According to transition-state theory on HSE06-D3(BJ)//r²SCAN+rVV10, the reaction O-H* + WF6 → O-WF5* + HF at a full inhibitor layer of aniline (bound by aniline + OH* → C6H6N* + H2O; 4.5 per nm²), less one molecule per cell, on amorphous Al2O3 with 7.2 OH per nm² (1.11 nm² cell, gas at 10 Pa) (remark: not checked against measurements; from a constrained structure, not a true saddle; one patch of a glass that a learned potential made; other bonds change too; the slab has a lower form; the true top may be higher; with estimated vibrations) has a log10 of the site-normalized net reaction rate in s⁻¹ at 250 °C, with competing channels neglected of -12.9, a log10 of the site-normalized net reaction rate in s⁻¹ at 400 °C, with competing channels neglected of -10.2 and a log10 of the site-normalized net reaction rate in s⁻¹ at 550 °C, with competing channels neglected of -8.4.

According to HSE06 on r²SCAN geometries, a Ga atom (bonded to 4 O; 3.03 Å from the defect) at interstitial H (charge +1; as a hydroxyl; nearest metals In at 2.6 Å, In at 2.7 Å, In at 2.7 Å, In at 3.0 Å and Ga at 3.0 Å) in a-InGaO (In:Ga = 1:1) (remark: such values missed their lab check; a learned potential made the glass; includes a lasting rearrangement of the glass) has a nuclear quadrupole coupling constant C_Q of ⁷¹Ga of 26.4 MHz.

According to RPBE//r²SCAN+rVV10, a neutral Ge atom on Si's site in 4H-SiC(000-1) surface covered with H atoms (computational cell spanning 0.98 nm^2) (remark: r2SCAN+rVV10 missed its lab check) has a segregation energy from the sixth atomic layer to the second atomic layer (negative if favourable) of -0.04 eV and a segregation energy from the sixth atomic layer to the fourth atomic layer (negative if favourable) of 0.02 eV.

According to CCSD(T)//ωB97X-D3(BJ), neutral loss of NH2 on electron ionization of gaseous MoF5(NH2) (products: MoF5⁺ + NH2 + 2 e⁻) (remark: not checked against measurements; some of this molecule's thresholds have a large triples correction) has a thermochemical reaction threshold ΔE(0 K) of 12.38 eV.

At the r²SCAN level, Ru interstitial in a-In2O3 (q = 0, average of the lowest-energy sites of the cells) (remark: a learned potential made the glass; charge or spin leaves the guest in some cells) shows an electrons lost by Ru according to Bader charge analysis of 1.03 e and a total magnetisation of 0 μ_B.

At the ωB97M-V//ωB97X-D3(BJ) level, the abstraction reaction HfI4 + H → HfI3 + HI in the gas phase shows an Eckart κ(T) for the highest transition state at T = 100 °C of 1, an Eckart κ(T) for the highest transition state at T = 200 °C of 1, an Eckart κ(T) for the highest transition state at T = 300 °C of 1 and an Eckart κ(T) for the highest transition state at T = 400 °C of 1.

At the r²SCAN level, an O atom (bonded to 2 In and 1 Zn; 3.75 Å from the defect) at an O vacancy holding two H (charge +2; as one H on metal and a hydroxyl; the missing O was bonded to 2 In, 1 Ga and 1 Zn; nearest metals Zn at 1.9 Å, In at 2.2 Å, Ga at 2.4 Å, In at 2.6 Å and Zn at 3.2 Å) in amorphous In-Ga-Zn oxide (In:Ga:Zn = 2:1:2) (remark: such values missed their lab check; a learned potential made the glass) shows a ¹⁷O quadrupolar coupling constant C_Q of 5.02 MHz and a η_Q of 0.14.

According to r²SCAN + T-matrix and Boltzmann transport, a S substitutional on N (S_N) in wurtzite AlN (defect charge +1, concentration 1e20 cm⁻³, carrier-phonon scattering not included) (remark: this method missed its lab check on dopants that give free carriers; the defect's scattering is probably a little low) has an average inverse phonon lifetime due to defects at 2 THz of 0.20 ns⁻¹, an average inverse phonon lifetime due to defects at 3 THz of 1.5 ns⁻¹, an average inverse phonon lifetime due to defects at 4 THz of 9.3 ns⁻¹, an average inverse phonon lifetime due to defects at 6 THz of 150 ns⁻¹, an average inverse phonon lifetime due to defects at 8 THz of 95 ns⁻¹ and an average inverse phonon lifetime due to defects at 12 THz of 78 ns⁻¹.

At the r²SCAN+rVV10 level, NH3 adsorbed on bare C54-TiSi2(001) (coverage 0.64 per nm², intact) (remark: the thin slab distorts; the surface is metastable, as it has a lower form) shows a shortest N-Ti bond length between adsorbate and surface of 2.24 Å and a largest change in N-H bond length on adsorption of 0.003 Å.

According to scalar-relativistic CCSD(T), a free pair of neutral niobium and hafnium atoms (lowest state identified, atoms colliding head-on, vs. initial relative kinetic energy) (remark: not checked against measurements; lacks spin-orbit coupling, which matters here) has a r_min(E = 10 eV) of 1.570 Å and a r_min(E = 30 eV) of 1.391 Å.

At the rev-vdW-DF2 level, the reaction Ni(dmap)2* → Ni(CH3N(CH3)CHCH(CH3)O)(dmap)* + H* on Ni/Si-terminated NiSi(111) (dmap: 1-dimethylamino-2-propoxide) (remark: this method missed its lab check; the surface itself rearranges; DFT didn't follow the whole path) shows an activation energy from the adsorbed reactant of 1.88 eV and a TS energy vs. gas-phase reactant of -0.68 eV.

At the PBE0-D3(BJ) on r²SCAN+rVV10 geometries level, one Kr atom in amorphous SiO2 of ordinary density, built by bond switching (at one cell's bottleneck, in a ring of 7 Si and 7 O atoms, centred 2.3 Å from the nearest atom of the undisturbed glass, closest contact Kr to O 2.68 Å) (remark: the same calculation in r2SCAN+rVV10 missed its lab check on average over such films; the glass is a bond-switching model) shows a permeation activation energy E_P (maximum along the most favorable pathway through the glass, measured from the free gas) of 1.55 eV and a migration energy E_m (deepest site to the peak of the lowest-barrier path across the glass) of 1.65 eV.

At the r²SCAN+rVV10 with PBEsol's Born charges and ε∞ level, rutile TiO2 with 1 Ti replaced by Hf in a supercell of 8 formula units (P1 structure, (101) film constrained to the MoO2 lattice, directions refer to the ideal rutile cell, single-domain response at fixed strain and 0 K) (remark: this method missed its lab check; for one orientation of the dopants; the cell is polar, so this may be a frozen ferroelectric's response; undoped rutile TiO2 comes out much too soft) shows a smallest eigenvalue of the static dielectric tensor of 73.7, an intermediate principal component of the diagonalized static dielectric tensor of 154 and a maximum static dielectric eigenvalue ε_max of 171.

At the r²SCAN+rVV10 level, AlMe2Cl adsorbed on bare amorphous InGaZnO4 (molecular adsorption, coverage 0.86 nm⁻²) (remark: one small patch, and a learned potential made the glass; at best metastable, as a reacted form is lower in r2SCAN+rVV10) shows a deformation energy of the substrate of 0.60 eV, an adsorbate strain energy (distortion/interaction analysis) of 0.91 eV, an interaction energy of adsorbate and substrate frozen in their adsorbed geometries of -4.54 eV and a non-local van der Waals contribution to the adsorption energy of -0.29 eV.

According to LAK + defect scattering theory, off-center N on the Pd site in AlPd (space group P2_13, no. 198) (remark: not checked against measurements; a host atom left its site as it relaxed) has a specific residual resistivity (dilute limit) of 58.1 μΩ cm per at.%.

At the rev-vdW-DF2 level, the reaction cyclo[C(CH3)CH2CH2CHCH]* → MeCpH* + H* on Ir(111) (MeCpH: 1-methylcyclopentadiene) (remark: this method missed its lab check) shows an activation energy from the adsorbed reactant of 0.28 eV.

According to scalar-relativistic r²SCAN, an isolated pair of neutral V and Cu atoms (lowest electronic state found, the interaction energy over the bare nuclei's repulsion) (remark: not checked against measurements; r2SCAN's free V atom has a configuration that isn't the lowest in CCSD(T)) has an interatomic screening function at 0.8 Å separation of 0.0160, an interatomic screening function at 0.9 Å separation of 0.0110, an interatomic screening function at 1 Å separation of 0.00749, an interatomic screening function at 1.1 Å separation of 0.00502, an interatomic screening function at 1.2 Å separation of 0.00332 and an interatomic screening function at 1.3 Å separation of 0.00218.

According to r²SCAN, Ca on Ga's site next to Li on Ga's site in wurtzite GaN (space group P63mc) (charge -2, Cs symmetry, atom: the defect's Li, with 4 N as neighbours) (remark: the defect has a further local mode, which wasn't calculated; further local modes may be missing) has an on-site force constant along the stiffest axis (all other atoms fixed) of 6.37 eV/Å², a second-largest eigenvalue of the single-atom Hessian (all other atoms frozen) of 6.19 eV/Å² and a minimum principal value of the onsite force-constant tensor Φ_ii (all other atoms clamped) of 5.02 eV/Å².

At the HSE06 level, tetragonal (P42/nmc) Hf0.75Zr0.25O2 with La on 12.5% of the cation sites and compensating vacancies on 3.12% of the O sites (stress-free, one quasi-random Hf21Zr7La4O62 cell) (remark: not checked against measurements; the tetragonal cell is distorted, and is tetragonal only on average; nearer to cubic than to tetragonal) shows a ⟨ε_∞⟩ of 4.45.

According to rev-vdW-DF2 with HSE06 band edges, a Ge substitutional on Ta (Ge_Ta) in B-Ta2O5 (space group C2/c, no. 15) (chemical potentials referenced to the elemental phases) (remark: not checked against measurements) has a ΔH_f (E_F = E_VBM + E_g/2) of 5.59 eV and a ground-state defect charge for E_F − E_V = E_g/2 of -1 e.

At the rev-vdW-DF2//r²SCAN+rVV10 level, atomic F adsorbed on hydroxylated β-Ga2O3(010), with 5.8 terminal OH and 5.8 bridging OH per nm² (coverage 0.73 per nm²) (remark: not checked against measurements; a bond of the surface opens) shows a binding energy to the surface (negative if bound) of -2.42 eV and an adsorption energy with respect to 1/2 F2(g) of -1.24 eV.

At the harmonic transition-state theory on rev-vdW-DF2 level, the dissociation of adsorbed CH3CHOH into adsorbed CH3CHO and H on Rh(111) (remark: this method missed its lab check on barriers) shows a log10 k_fwd (s⁻¹) at 200 °C of 7.6, a log10 k_fwd (s⁻¹) at 300 °C of 8.6, a log10 k_fwd (s⁻¹) at 400 °C of 9.3 and a log10(k_rev/s⁻¹) at 300 °C, per site at unit coverages of 5.3.

According to ωB97M-V//ωB97X-D3(BJ), electron-impact ion-pair formation from gas-phase SiFCl2 giving SiFCl⁺ and Cl⁻ (remark: not checked against measurements) has a thermochemical reaction threshold ΔE(0 K) of 9.14 eV.

According to RPBE//r²SCAN+rVV10, the etch step *AlH + *H → AlH2(g) (the Al is an adatom, and takes H from the terrace) on Al(111) with 3.6 H per nm² on its terrace (1.10 nm² cell) (remark: not checked against measurements; the open-shell product is less sure) has an energy change of reaction through to fully separated products of 1.23 eV and an energy to desorb the gaseous product of 1.96 eV.